Crystal; Space group; Method; Magnetic moment [μB/atom]
NiH2P2O6·6H2O; P21/c, no. 14; r2SCAN+U+rVV10; 0.1